{"formula": "fluorinated ZnO(10-10) (wurtzite) with F at 11.9 per nm²", "case": "surface Zn atom (bonded to 2 F and 2 O, and to Cl of the adsorbate; 1.2 Å below the adsorbate-free surface's top heavy atom) beside reacted AlCl3 (split into AlCl2 (on F and O) and Cl (on Zn)), adsorption density 0.75 nm⁻²", "xc": "r2SCAN+rVV10", "remark": "the surface is metastable, as it has a lower form; other products may be lower", "shortest Zn–F bond [angstrom]": 1.91, "d_max(Zn–F) [angstrom]": 2.05, "shortest Zn–O bond [angstrom]": 2.05, "d_max(Zn–O) [angstrom]": 2.23, "zinc–chlorine bond distance to the adsorbate [angstrom]": 2.27}